tetragonal Mg5 Zr4 [I4/mmm]
functional: MACE-MPA-0 (machine-learned potential)
lowest optical phonon at the zone centre (negative if imaginary): 84.92 cm⁻¹

cubic Ni1 Re1 Sn1 [F4̄3m]
functional: r2SCAN
lowest optical phonon at the zone centre (negative if imaginary): 148.1 cm⁻¹

Sr2GeO2Se2 [C2/m]
functional: MACE-MPA-0 (machine-learned potential)
lowest optical phonon at the zone centre (negative if imaginary): -117.8 cm⁻¹

monoclinic Ta1 Ti2 W6 [C2/m]
functional: PET-OMat-S (machine-learned potential)
lowest optical phonon at the zone centre (negative if imaginary): 116.0 cm⁻¹

monoclinic benzene (C₆H₆)
functional: LDA
lowest optical phonon at the zone centre (negative if imaginary): 44.87 cm⁻¹

Hf2GeSiO8 [P-4m2], +1.5% biaxial strain in the (001) plane, other dimensions held
functional: PBEsol
lowest optical phonon at the zone centre (negative if imaginary): -135.2 cm⁻¹
mean electronic relative permittivity: 4.090
long-wavelength refractive index (mean over directions): 2.022
birefringence (extraordinary less ordinary index): 0.023

rhombohedral As2 Cd1 Sn2 [R3̄m]
functional: PET-MAD-S 1.6 (machine-learned potential)
lowest optical phonon at the zone centre (negative if imaginary): 60.26 cm⁻¹

Hg6S2SeTe3 [P3m1]
functional: SevenNet-l3i5 (machine-learned potential)
lowest optical phonon at the zone centre (negative if imaginary): 12.32 cm⁻¹

rhombohedral ordered Ba₀.₅Sr₀.₅SnBr₆ [R3̄m]
functional: SevenNet-0 (machine-learned potential)
remark: doubtful: it relaxed to a cell whose proportions differ from the given one's by over 8%
lowest optical phonon at the zone centre (negative if imaginary): 10.47 cm⁻¹

rhombohedral ordered ScSb₀.₅As₀.₅ [R3̄m]
functional: PBEsol
lowest optical phonon at the zone centre (negative if imaginary): 140.7 cm⁻¹

tetragonal Au3 Cu4 Rh1 [I4/mmm]
functional: MACE-MPA-0 (machine-learned potential)
lowest optical phonon at the zone centre (negative if imaginary): 68.40 cm⁻¹

monoclinic Bi3 Lu1 Mo4 N12 [C2]
functional: PET-OMAD-S (machine-learned potential)
lowest optical phonon at the zone centre (negative if imaginary): 45.82 cm⁻¹